formula, symmetry, theory, shear modulus [GPa], modulus of elasticity [GPa]
Ho13Cr5Sb6O42, "C2/m, No. 12", r2SCAN+U, 107, 270
TlPbIn6O12, "R-3, No. 148", r2SCAN, 51, 138
Hf3CoRh2Bi3, "I-4m2, No. 119", r2SCAN, 61, 159
PbHg2Te4, "I-4, No. 82", r2SCAN+rVV10, 13, 33
K2BaSnSeS3, "Cc, No. 9", r2SCAN, 10, 26
Nb2ON2F, "I4/mmm, No. 139", r2SCAN, 133, 339
TlAgAl2Si2O8, "R3, No. 146", r2SCAN, 26, 65
K5Sr2O2, "P4/mmm, No. 123", r2SCAN, 5, 13